Computed values

- thermal atomic layer deposition of Ru on Ru(0001) from RuH2(PF3)4 and H2, with RuH2(PF3)4 dosed first, doses: 10 Pa for 2 s then 100 Pa for 10 s, with 5 s purges: a mean-field microkinetic model on optB88-vdW//rev-vdW-DF2 (worse than guessing on published processes) (remark: this model missed its lab check; no growth of Ru; that may be false, as this functional puts deposition too far uphill; not yet steady) net Ru deposition per ALD cycle at 200 °C 0.14 atoms/nm²
- thermal ALD of RuSi on Ru/Si-terminated CsCl-type RuSi(110) from Ru(dmbd)(CO)3, then SiH3N(CH3)2, doses: 10 Pa for 2 s then 100 Pa for 10 s, with 5 s purges, dmbd: 2,3-dimethylbutadiene: a mean-field microkinetic model on r²SCAN+rVV10//rev-vdW-DF2 (worse than guessing on published processes) (remark: this model missed its lab check; growth from the precursor alone may be false; the model has no sink for the precursor's carbon, so any that stays limits growth; no growth of RuSi, with solid C favoured; that may be false, as this functional puts deposition too far uphill) net Ru deposition per ALD cycle at 100 °C 0.00 atoms/nm², net Si deposition per ALD cycle at 100 °C 0.00 atoms/nm², net Ru deposition per ALD cycle at 200 °C 0.00 atoms/nm², net Si deposition per ALD cycle at 200 °C 0.00 atoms/nm²